compound, symmetry, system, method, remark, result
a-C:H with a hydrogen content of 36 at.% (simulation cell C96H54), -, "one H2O molecule, guest in the most stable position of one cell, its centre 2.55 Å from the nearest atom of the empty glass, nearest guest–host pair H–H at 2.18 Å", rev-vdW-DF2 on r2SCAN+rVV10 geometries, "not checked against measurements; the glass is a bond-switching model; for the intact gas, which may also react with the glass", "gas insertion energy E_ins (w.r.t. the free gas, negative for binding) -0.51 eV"
Ta, "Im-3m, #229", "carbon interstitial, ground-state site, C–Ta coordination number 6, carbon uptake from CH4 with H2 evolution", RPBE on rescaled r2SCAN geometries, the same calculation in r2SCAN missed its lab check on heats of solution, solution energy without ZPE correction 0.37 eV; zero-point-corrected dissolution energy (zero-point term from r²SCAN) -0.16 eV
additional ruthenium atom in the amorphous Si4O5N2 matrix, -, "charge state -1, E_F at midgap, averaged over the lowest-energy site of each cell", PBEsol on r2SCAN geometries, not checked against measurements; a learned potential made the glass, solution energy referenced to bulk Ru 3.88 eV; solution energy relative to a free Ru atom -3.88 eV
amorphous SiOCN with 11% H (modelled as Si40O40N18C10H14), -, "one H2O molecule, at one cell's lowest site, centred 1.97 Å from the nearest atom of the undisturbed glass, closest contact H to O 1.88 Å", r2SCAN on r2SCAN+rVV10 geometries, "not checked against measurements; the glass is a bond-switching model; for the intact gas, which may also react with the glass", "gas insertion energy E_ins (w.r.t. the free gas, negative for binding) -0.63 eV"